Calculations on S substituting for C in Sc3C2 (P-3m1) (1 in 14) with r²SCAN yield a lattice constant a of 3.380 Å, a c of 8.431 Å, a mean distance between the dopant and its 6 nearest neighbours of 2.531 Å and a lattice volume change on a per-atom basis of 0.204 %.

Calculations on Cd replacing Ga (next to 1 As and 3 P) in GaAl2PAs2 (P3m1) (substitution level 1/8) with r²SCAN yield a lattice constant a of 3.975 Å, a c of 19.48 Å, a mean distance between the dopant and its 4 nearest neighbours of 2.543 Å and a lattice volume change on a per-atom basis of 0.888 %.

With r²SCAN, we obtain for UCo3 (C2/m) a lattice constant a of 8.192 Å, a b-axis lattice constant of 4.730 Å and a c of 8.407 Å.

Calculations on Pd3Ag8 (C2/m) with r²SCAN yield a lattice constant a of 9.058 Å, a b-axis lattice constant of 4.049 Å, a c of 10.29 Å, a ρ of 10.77 g/cm³, a mean distance to the closest neighbouring atom of 2.850 Å and a β (conventional cell) of 105.1 deg.